{"compound": "orthorhombic Sn₂BaS₅", "space_group": "Pccn, orthorhombic", "method": "r²SCAN+rVV10", "stiffness matrix element C44 [GPa]": 23.4, "stiffness matrix element C55 [GPa]": 12.6, "stiffness matrix element C66 [GPa]": 30.8}
{"compound": "monoclinic MnNi₂Cl₆", "space_group": "C2/m, monoclinic", "method": "HSE", "maximum magnitude of the atomic-sphere moment μ(Mn) [μB]": 4.48, "maximum magnitude of the atomic-sphere moment μ(Ni) [μB]": 1.69, "maximum magnitude of the atomic-sphere moment μ(Cl) [μB]": 0.14}
{"compound": "orthorhombic ScCuSrTe₂S", "space_group": "Cmcm, orthorhombic", "method": "r²SCAN", "stiffness matrix element C11 [GPa]": 106, "stiffness matrix element C12 [GPa]": 30.6, "stiffness matrix element C13 [GPa]": 26.1, "stiffness matrix element C22 [GPa]": 84.3, "stiffness matrix element C23 [GPa]": 33.6, "stiffness matrix element C33 [GPa]": 109}
{"compound": "trigonal MoMnTlF₆", "space_group": "P3̄1c, trigonal", "method": "r²SCAN+U", "VB effective density of states at room temperature [cm^-3]": 1.7e+20, "ΔE to next VB (same spin) [eV]": 0.00, "energy separation between the spin-up and spin-down valence-band maxima [eV]": 1.63}
{"compound": "monoclinic Mn₄La₃CaO₁₂", "space_group": "Pm, monoclinic", "method": "r²SCAN+U", "distance between the nearest manganese and oxygen atoms [angstrom]": 1.95, "distance between the nearest calcium and oxygen atoms [angstrom]": 2.39, "distance between the nearest lanthanum and oxygen atoms [angstrom]": 2.43}
{"compound": "trigonal TcMn₂Sr₃O₉", "space_group": "P3̄m1, trigonal", "method": "r²SCAN+U", "distance between the nearest manganese and oxygen atoms [angstrom]": 1.92, "distance between the nearest technetium and oxygen atoms [angstrom]": 1.92, "distance between the nearest strontium and oxygen atoms [angstrom]": 2.70}
{"compound": "orthorhombic GaNiLa₂Se₅", "space_group": "Cmc2₁, orthorhombic", "method": "r²SCAN", "largest local spin moment inside an integration sphere [μB]": 0.81, "energy by which the best altermagnetic configuration is favored over the best non-altermagnetic one [meV per magnetic atom]": -8.6}
{"compound": "Sr2FeZrO6", "space_group": "Fm-3m", "method": "HSE", "maximum magnitude of the atomic-sphere moment μ(Fe) [μB]": 3.51, "maximum magnitude of the atomic-sphere moment μ(O) [μB]": 0.11}